| Crystal | Symmetry | Case | Method | Remark | Electron affinity [eV] |
|---|---|---|---|---|---|
| InAl2Sb3 | Cc | (010) surface, 20.0 Å film | WC | - | 4.01 |
| Ca4O3F2 | C2/m | (001) surface, 14.3 Å film | HSE03 | - | 1.00 |
| SrLi2AsH | Cmcm | (100) face, thickness t = 4.2 Å | SG4 | - | 1.82 |
| Sn2Pb2MgS5 | R3m | (11-20) face, thickness t = 8.0 Å | LDA | - | 3.42 |
| SnTiS2Se2 | Imm2 | (110) face, thickness t = 10.2 Å | r²SCAN | - | 5.38 |
| Y2CN2O2 | P-3m1 | (11-20) surface, 9.2 Å film | optB86b-vdW | - | 1.99 |
| Li2O | - | (311) film, about 14 Å thick, with Ag for the outermost Li | GGA-PBEsol | - | 3.68 |
| CdPb2S3 | Immm | (001) face, thickness t = 12.1 Å | GGA-PBEsol | - | 3.47 |
| TiLiSi2O6 pyroxene | - | (001) face, thickness t = 7.4 Å | r²SCAN | - | 4.48 |
| Al2CaSe4 | - | (100) slab, approximately 7 Å thick, indexed in the ordered unit cell, with Te on the outermost Se sites | GGA-PBEsol | - | 3.42 |
| YIr2O6 | P-31m | (11-20) surface, 5.2 Å film | HSE | not the ground state | 5.30 |
| PbBaCl4 | P4/mmm | (101) face, thickness t = 4.1 Å | GGA-PBEsol | - | 3.71 |